{"formula": "orthorhombic SnWO4 (stannous tungstate)", "sg": "Pnna", "experiment": "band gap 1.7 eV (α, orthorhombic); SnWO4 (β, P213): optical gap 2.91 eV (powder, microcubes)", "xc": "HSE06 hybrid DFT", "calculated direct band gap [eV]": 2.41, "calculated energy gap including spin-orbit interaction [eV]": 2.31, "density [g cm⁻³]": 7.31, "decomposition energy ΔEd (compound minus competing phases) [meV atom⁻¹]": 11}
{"formula": "Rb2CaCl4", "sg": "I4/mmm", "xc": "TDDFT on the F centre (PBE0, in an embedded cluster)", "TDDFT ⟨E_abs⟩ of the F center [eV]": 2.28, "lowest F-center absorption energy (TDDFT) [eV]": 2.16, "F-band splitting from TDDFT [eV]": 0.36}
{"formula": "hexagonal UNi6Ge4", "sg": "P-6m2", "xc": "r2SCAN meta-GGA", "atomic volume [Å³/atom]": 13.6}
{"formula": "cubic TlLa3O6", "sg": "Ia-3", "xc": "HSE06 hybrid DFT", "net magnetization [Bohr magnetons per atom]": 0.00}
{"formula": "orthorhombic CsHg2Bi", "sg": "Pnma", "xc": "r2SCAN meta-GGA", "density [g cm⁻³]": 6.87, "decomposition energy ΔEd (compound minus competing phases) [meV atom⁻¹]": 114, "cohesive energy [eV atom⁻¹]": 1.18, "DOS(EF) [per eV per atom]": 0.10}
{"formula": "trigonal Tl2WO4 (thallium(I) tungstate)", "sg": "P-3m1", "experiment": "Tl2WO4 (hexagonal): density 7.854 g/cm³", "xc": "HSE06 hybrid DFT", "calculated direct band gap [eV]": 4.64, "calculated energy gap including spin-orbit interaction [eV]": 4.24, "density [g cm⁻³]": 7.36, "decomposition energy ΔEd (compound minus competing phases) [meV atom⁻¹]": 8}
{"formula": "SrCu2GeSe4", "sg": "Ama2", "xc": "HSE06 with spin-orbit coupling where it matters, at 300 K", "m*_DOS,h (HSE06) [m₀]": 1.63}
{"formula": "AuInTe2", "sg": "I-42d", "xc": "HSE06 hybrid DFT", "calculated direct band gap [eV]": 0.05}